formula  symmetry  functional  remark  result
Zn3CdSe3Te  Cm, No. 8  HSE06  without LO-TO splitting  highest optical phonon frequency at Γ 198 cm⁻¹
Zn3Cd3SeOTe4  Cm, No. 8  PBEsol0  doubtful: the k-mesh, or the interpolation on it, may be too coarse  calculated E_g 0.43 eV
SnGaCuTe4  I-4, No. 82  MACE-MPA-0 (machine-learned potential)  without LO-TO splitting  highest optical phonon frequency at Γ 183 cm⁻¹
Na4OBrI  I4mm  GGA-PBEsol  doubtful  hole effective mass (harmonic mean over directions) 2.006 m0